DFT results

Crystal, Space group, Case, Theory, Remark, Result
perovskite-structured CaHfO₃, -, "coherently strained (110) film, biaxial ε∥ = 0%, P1̄ symmetry", r2SCAN+rVV10, not checked against measurements, strain energy relative to the unstrained cell 9.7 meV per formula unit; mean in-plane stress (positive for tension) -0.3 GPa
ditantalum nitride, P3̄1m, "oxygen hopping between interstitial positions, fastest direction, in the (001) plane, at 1 bar O₂, assuming a dilute solution and no compound formation", RPBE + harmonic transition-state theory on rescaled r2SCAN geometries and vibrations, "not checked against measurements; beyond the dilute limit, so only a formal value", "log10 P (permeability in atoms/m/s, T = 100 °C) 15.9; log10 P (permeability in atoms/m/s, T = 400 °C) 16.5; log10 P (permeability in atoms/m/s, T = 800 °C) 16.8"
aluminum nitride, -, Siᵢ defect, G0W0 from r2SCAN + r2SCAN relaxation energies, a lower state may be missing; an unsure finite-size correction; the host's gap may be too narrow; not converged with the cell's size; not checked against measurements, transition level ε(0/2+) measured from the VBM 4.09 eV
a-InGaZnO (In:Ga:Zn = 2:1:1), -, "O atom (bonded to 2 In and 1 Ga; 2.92 Å from the defect) at interstitial H (charge -1; as a hydroxyl; nearest metals Zn at 2.5 Å, Ga at 2.8 Å, In at 2.8 Å, In at 3.0 Å and In at 3.0 Å)", HSE06 on r2SCAN geometries, "such values missed their lab check; a learned potential made the glass; it may ionize in a larger cell; metals trap two of the electrons, and in HSE06 such forms are almost never as stable as charge +1", ¹⁷O quadrupolar coupling constant C_Q 5.73 MHz
rhodium aluminide, Pm3̄m, 0.2 atomic percent excess rhodium, PBEsol + transition-state theory with r2SCAN vibrations, the same calculation in r2SCAN missed its lab check on diffusion in compounds; a lower path may exist, "Ea of the net-transport (non-tracer) diffusivity of Rh at 300 °C 2.54 eV; lg D of Rh at 100 °C, mass-transport diffusivity rather than tracer diffusivity, D in cm² s⁻¹ -38.2; lg D of Rh at 300 °C, mass-transport diffusivity rather than tracer diffusivity, D in cm² s⁻¹ -26.0; lg D of Rh at 400 °C, mass-transport diffusivity rather than tracer diffusivity, D in cm² s⁻¹ -22.7"
N vacancy with added H near the interface of pseudomorphic Al0.25Ga0.75N on GaN(0001), -, "depth 1.6 Å in the GaN, Ga-polar (0001) face against Al₀.₂₅Ga₀.₇₅N, interface 1", r2SCAN, one site in one model; shallow levels aren't counted; the passivant doesn't stay bonded at the defect, energetically favoured charge state with EF at the top of the GaN valence band 2 e; stable charge q at the GaN conduction-band edge Fermi level position 0.00 e
"Mo(110), with half a layer of O in threefold hollows (2×1)", -, "surface Mo atom (bonded to O and 10 Mo, and to N of the adsorbate; 1.1 Å below the adsorbate-free surface's top heavy atom) beside intact adsorbed imidazole, coverage 0.89 per nm²", r2SCAN+rVV10, "at best metastable, as a reacted form is lower", bonded Mo–O distance 2.05 angstrom; smallest bond length d(Mo–Mo) 2.58 angstrom; largest bond length d(Mo–Mo) 3.18 angstrom; d(Mo–N_ads) 2.50 angstrom
gaseous CuF(OH), -, name: fluoro(hydroxo)copper, binary-encounter-Bethe (BEB) theory on Hartree-Fock orbitals with an ωB97M-V threshold, not checked against measurements; Hartree-Fock's electronic state may differ from DFT's, total electron impact ionisation cross-section at 100 eV 5.52 Å²; total electron impact ionisation cross-section at 200 eV 5.16 Å²; total electron impact ionisation cross-section at 500 eV 3.56 Å²; total electron impact ionisation cross-section at 1000 eV 2.34 Å²
Ni(PF₃)₂(ads) → Ni(PF₃)(ads) + PF₃(ads) on mixed-terminated (Ni/Si) NiSi(111), -, -, optB88-vdW//rev-vdW-DF2, the same calculation in rev-vdW-DF2 missed its lab check, barrier height from the adsorbed reactant to the transition state 0.38 eV
α-quartz silicon dioxide, -, "B_Si–Hᵢ center, C1-symmetric defect with net charge 0", PBEsol at r2SCAN's lattice, -, "H–O bond length at the defect 0.982 angstrom; H···A distance (A = nearest acceptor faced by the defect H, here O) 2.139 angstrom; average distance between the defect B atom and 3 neighboring O atoms 1.377 angstrom"
"Sr/Sn co-doped zinc-blende AlN (16.7% Sr and 16.7% Sn, as fractions of cation sites)", -, "stress-free, Al₃₂Sr₈Sn₈N₄₈ SQS supercell, one configuration", LDA, not checked against measurements, lattice constant a 4.609 angstrom
reaction [Hf(HPO₄)(OH)₂(H₂O)₃](aq) ⇌ [Hf(HPO₄)(OH)₃(H₂O)₂]⁻(aq) + H⁺(aq), -, "ligand, in any protonation state: phosphate", ωB97M-V/SMD//B3LYP-D4 with 12 explicit outer waters, this method missed its lab check; the method's mean absolute error on like measurements is 1.6 log units, "−log₁₀ Ka (T = 25 °C) 4.0; standard free energy of reaction (ΔG°_r, 25 °C) 22.7 kJ mol⁻¹"
clean Co(0001) surface, -, "I atom (bonded to 3 Co of the surface) of reacted EtI (split into C2H5 (on Co) and I (on Co)), surface coverage 1.19 nm⁻²", RPBE ΔSCF on r2SCAN+rVV10 geometries, "its lab check passed, but had no case like this; other products may be lower", iodine 3d5/2 electron binding energy below the Fermi level after calibration against a single experimental peak 619.71 eV
gas-phase dissociation Ru(dmbd)(CO)2⁺ → Ru(CO)2⁺ + dmbd, -, "dmbd: 2,3-dimethylbutadiene", ωB97M-V//ωB97X-D3(BJ), not checked against measurements, 0 K dissociation energy 3.25 eV
free-standing (001) slab of tetragonal (P42/nmc) ZrO₂ with 6 cation layers, -, "indexed with a = 3.6 Å, b = 3.6 Å, c = 5.2 Å, coverage of 2 HF per 26 Å² on each surface", HSE06 on r2SCAN+rVV10 geometries, not checked against measurements; it may have no barrier to the lower form; only metastable, "γ_surf (mean of both faces, relative to the crystal and free HF at 0 K) -0.5 J/m2; energy with respect to the bulk monoclinic (P21/c) phase and isolated HF at 0 K -28.7 meV per cation; E_ads per HF on the clean slab (negative if exothermic) -1.399 eV"
a-TiO₂ with an OH site density of 4.1 sites/nm², -, "reaction [C2H3O2]* + Ru(tmm)(CO)3 → [C2H3O2]Ru(tmm)(CO)2* + CO (Ru(tmm)(CO)3 = tricarbonyl(trimethylenemethane)ruthenium) at a full inhibitor layer of acetic acid (bound by AcOH + OH* → C2H3O2* + H2O; 4.1 per nm²), less one molecule per cell,, simulation cell cross-section 1.46 nm²", ωB97M-V//r2SCAN+rVV10, not checked against measurements; an unconfirmed saddle; one patch of a glass that a learned potential made, transition-state energy referenced to the reactants at infinite separation 1.00 eV; reaction barrier from the adsorbed state 1.83 eV
AuLi₂Tl, F4̄3m, cell and coordinates from the r²SCAN meta-GGA, LAK + Boltzmann transport with a constant mean free path, the same calculation in r2SCAN missed its lab check; the lattice has imaginary phonons at 295 K in one or more functionals, nH(295 K) from the magnitude of the mean Hall coefficient 10.6 ×10²² cm⁻³; Hall mobility per nm of mean free path at 295 K 0.551 cm²/Vs
the reaction CH2CC* → CHCC* + H* on Cu(111), -, -, harmonic transition-state theory on r2SCAN+rVV10//rev-vdW-DF2, the same calculation in rev-vdW-DF2 missed its lab check on barriers, "200 °C forward rate constant, log10(k/s⁻¹) -0.7; 300 °C forward rate constant, log10(k/s⁻¹) 1.7; 400 °C forward rate constant, log10(k/s⁻¹) 3.4; log10 of the reverse rate constant in s⁻¹ at 300 °C, per site at unit coverages 6.5"
O vacancy in amorphous In–Ga–O with a cation ratio In:Ga of 1:5, -, "sample size 30 (sites that can act as electron traps), Fermi level at EC", HSE06 (relaxed in HSE06), a learned potential made the glass; not checked against measurements, "sites stable in the 0 charge state, as a share of all sites 60 %; sites stable in the +2 charge state, as a share of all sites 40 %"
CuGe₄Hf₂, Cmcm, "r²SCAN geometry, c < a < b setting", r2SCAN + spin-orbit coupling, -, "(ρ₀λ)_a, constant mean free path 17.5 ×10⁻¹⁶ Ω m²; ρ₀λ product along b (constant mean free path approximation) 50.0 ×10⁻¹⁶ Ω m²; c-axis ρ₀λ figure of merit in the constant-mean-free-path approximation 20.4 ×10⁻¹⁶ Ω m²; product of bulk resistivity and electron mean free path ρ0λ (constant λ, conductivity averaged over directions) 23.8 ×10⁻¹⁶ Ω m²"
gallium antimonide, -, Fᵢ defect, r2SCAN+rVV10 with HSE06 band edges, a lower state may be missing, maximum stable charge state 1 e; lowest stable defect charge state -1 e
ruthenium vacancy on the Ru/Si-terminated (211) face of RuSi in the CsCl structure, -, bulk-terminated surface, r2SCAN + transition-state theory with r2SCAN vibrations, "this method missed its lab check on pure metals' adatoms; a lower path may exist; may include the magnetism of the slab's underside; uses lower magnetic states in which it wasn't relaxed; this ideal face wouldn't be stable in equilibrium; an unusually large prefactor, for which the harmonic approximation is untested", log10 of the single-defect diffusivity transverse to [011̄] in cm² s⁻¹ at 300 °C -27.3
amorphous indium zinc oxide with an atomic In:Zn ratio of 1:1, -, "O atom (bonded to 4 Zn; 2.34 Å from the defect) at interstitial H (charge +1; as a hydroxyl; nearest metals Zn at 2.5 Å, Zn at 2.6 Å, Zn at 2.6 Å, Zn at 2.7 Å and Zn at 2.7 Å)", r2SCAN, such values missed their lab check; a learned potential made the glass; the structure isn't a minimum in HSE06; includes a lasting rearrangement of the glass, ¹⁷O quadrupolar coupling constant C_Q 1.98 MHz; asymmetry ηQ of the quadrupole coupling tensor 0.56
CuAu-I ordered As₂GaIn, -, "Sb_Ga defect, +2 charge state, (001) monolayer superlattice of In and Ga planes approximating the largely random alloy", r2SCAN, such values missed their lab check; one k-point can split like atoms by about 0.3 eV, "initial-state EB(defective) − EB(pristine) for As 3d, averaged over 4 atoms 2.6 Å from the defect center 1.04 eV"
titanium, P6₃/mmc, Pt solute atom at an Ti lattice site near the I2 SF on (0001), PBEsol on r2SCAN geometries, not checked against measurements, "E_seg at the site nearest the fault plane, negative for binding -0.141 eV; ΔE_seg (most favorable site near the fault, negative = segregation favored) -0.230 eV"
"initially bare Si0.5Ge0.5(100), with buckled dimers (p(2×2)), after adsorbing 9.8 Br per nm²", -, "removal of one surface atom as SiBr4(g), 1.23 nm² cell", r2SCAN+rVV10, "not checked against measurements; a rebuilt layer, which a real surface needn't reach; an upper bound; one random arrangement of the alloy", "removal energy of the most easily removed site found, with surface species providing any ligands 0.70 eV"
the reaction CH2CCH* + O* → CH2CC* + OH* on Ir(211), -, -, r2SCAN+rVV10//rev-vdW-DF2, the same calculation in rev-vdW-DF2 missed its lab check, transition-state energy relative to the separately adsorbed reactants 1.94 eV
BRe₃, Cmcm, "geometry optimized at the r²SCAN level, axis convention a < c < b", PBEsol, -, average Fermi velocity 4.91 ×10⁵ m/s
surface reaction CHCCHCHC* → CHCHC* + CHC* on the N termination of ε-phase TaN(101̄1), -, -, harmonic transition-state theory on optB88-vdW//rev-vdW-DF2, "the same calculation in rev-vdW-DF2 missed its lab check on barriers; the barrier may be far too high, as the path may not begin at the reactant's lowest pose", "200 °C forward rate constant, log10(k/s⁻¹) -1.4; 300 °C forward rate constant, log10(k/s⁻¹) 1.1; 400 °C forward rate constant, log10(k/s⁻¹) 2.9; log10 of the reverse rate constant in s⁻¹ at 300 °C, per site at unit coverages 0.1"
m-hafnia, -, "Coᵢ defect, charge +1, spin 1, about Ci symmetry, nucleus: O with 4 Hf at 2.16 to 2.26 Å, 3.1 Å from the atom with the most spin, mean of 2 alike", DD-PBE0 on HSE06 geometries, -, a_iso(¹⁷O) 0.59 MHz; anisotropic ¹⁷O hyperfine coupling constant b (A∥ = a + 2b) -0.28 MHz; ¹⁷O NQCC -0.58 MHz; atomic spin population (Voronoi partitioning) -0.003 electrons
the gas-phase dissociative electron attachment e⁻ + SbH2(iPr) → SbH(iPr) + H⁻, -, -, r2SCAN-D4//ωB97X-D3(BJ), not checked against measurements, thermochemical threshold at 0 K 2.05 eV
polar Pca2₁ phase of Hf₀.₅Zr₀.₅O₂ with 3.12 cat.% Sc and 3.12 cat.% Ta, -, "stress-free, Hf₁₅Zr₁₅ScTaO₆₄ SQS supercell, one configuration", r2SCAN+rVV10, -, ECN(Ta) 6.6; average bond length of Ta 2.045 angstrom; ECN(O) 3.4; average bond length of O 2.133 angstrom